Compound, Space group, Case, Functional, Remark, Surface energy γ [J m-2]
TaPt5, C2/m, "(010) slab, t_film = 7.8 Å", r2SCAN+SOC, doubtful: it includes the strain energy of another functional's geometry, 2.44
Pt2Ag, P-3m1, "(10-10) slab, t_film = 11.9 Å", MACE-MPA-0 (machine-learned potential), -, 1.51
Pt8PdAl2, C2/m, "(001) slab, t_film = 5.9 Å", PBEsol, -, 2.03
VN, I41md, "(110) surface, 5.6 Å film", HISS, doubtful: it includes the strain energy of another functional's geometry, 3.35